Computed values

Q: What does PBEsol on HSE06 geometries give for the (B_Ga–As_N) defect complex in wurtzite GaN (P6₃mc) (charge state +1, total spin 1/2, point group approx. Cs)?
A: The total net spin on arsenic atoms is 0.29 electrons, the total net spin on boron atoms is 0.06 electrons, the total net spin on gallium atoms is 0.08 electrons and the total net spin on nitrogen atoms is 0.56 electrons.